{"compound": "CH2(ads) on (Co,Si)-terminated CoSi(100) with SiCl(ads) already present at 9.4 nm⁻²", "system": "1.17 nm² of surface per periodic cell", "method": "rev-vdW-DF2", "remark": "the layer rearranges into a higher form than its reference, and a lower one may exist", "net Bader charge on the adsorbate [e]": -0.83, "work function change on adsorption [eV]": 0.09, "highest harmonic wavenumber of the adsorbate [cm-1]": 3088}
{"compound": "β-Si3N4(0001) termination carrying 6.0 NH2 + 6.0 NH per nm²", "system": "C atom (in C6H19HfN4; bonded to 3 H and N; one of 2 alike) of the adsorbed product of the step N-Hf(NEtMe)3* + N2H4 → N-Hf(NEtMe)2(NHNH2)* + HNEtMe (earlier: Hf(NEtMe)4 binds at N-H and loses NEtMe as HNEtMe), θ = 0.67 nm⁻²", "method": "HSE06 ΔSCF on r²SCAN+rVV10 geometries", "remark": "not checked against measurements; the product may have lower forms", "core-level C 1s binding-energy shift (relative to C bonded to 3 H and N in gaseous Hf(NEtMe)4) [eV]": -1.40}
{"compound": "bulk Si (Fd-3m) containing Ge_Si defects at a site fraction of 1.56% (7.7×10²⁰ cm⁻³)", "system": "non-SOC calculation, ordered array of neutral impurities, host at its undoped r2SCAN lattice constants", "method": "HSE06 on r²SCAN geometries", "remark": "not checked against measurements", "band velocity relative to the undoped band's (corrected for the array's band folding, conduction band, at the level that one electron per dopant would reach)": 1, "spectral weight kept by the unfolded band (conduction band, at the level that one electron per dopant would reach) [%]": 99, "share of the band on Ge (conduction band, at the level that one electron per dopant would reach) [%]": 2.0, "share of the band on the replaced atom before doping (conduction band, at the level that one electron per dopant would reach) [%]": 1.6}
{"compound": "amorphous InGaZnO4 with a low mass density of 5.53 g cm⁻³", "system": "O atom (bonded to 2 Ga and 2 Zn; 2.87 Å from the defect) at interstitial H (charge -1; as H on metal; nearest metals Ga at 1.7 Å, Zn at 1.8 Å, Zn at 2.1 Å, Zn at 3.3 Å and Ga at 3.7 Å)", "method": "LAK on r²SCAN geometries", "remark": "such values missed their lab check; a learned potential made the glass; usually not the lowest form at this charge; includes a lasting rearrangement of the glass", "quadrupole coupling C_Q of ¹⁷O [MHz]": -3.04}
{"compound": "anatase TiO2 supercell of 8 formula units with 1 Sc and 1 V substituting for Ti", "system": "lowest-energy config. found, stress = 0, SG P-42m", "method": "r²SCAN+rVV10", "remark": "not checked against measurements", "effective coordination number of Sc": 6, "largest displacement of Sc from its ideal site [Å]": 0.00, "mean bond length of V [Å]": 1.856, "shortest bond of V [Å]": 1.820, "effective coordination number of V": 5.6, "largest displacement of V from its ideal site [Å]": 0.00}
{"compound": "180° domain wall on the (10-10) plane in wurtzite Al0.667Y0.333N", "system": "zigzag IDB* wall, 1 random configuration, cell size 216 sites", "method": "r²SCAN+rVV10", "mean bond length of Al (inside a domain) [Å]": 1.931, "mean bond length of Y (inside a domain) [Å]": 2.270, "mean bond length of Al (at the wall) [Å]": 1.923, "mean bond length of Y (at the wall) [Å]": 2.246}
{"compound": "the reaction Al(CH3)2Cl* → Al(CH3)Cl* + CH3* on Al-terminated θ-CuAl2(001) precovered with 2.2 acac per nm²", "system": "1.83 nm² cell, acac: acetylacetonate", "method": "RPBE//rev-vdW-DF2", "remark": "the layer has a lower arrangement that the search missed; the surface itself rearranges; any barrier to entering the layer is left out", "energy of the transition state relative to the gas-phase reactant [eV]": 1.29}
{"compound": "gaseous Sb(SiMe3)⁻", "system": "anion of: (trimethylsilyl)antimony", "method": "ωB97M-V//ωB97X-D3(BJ)", "ground-state spin multiplicity": 2}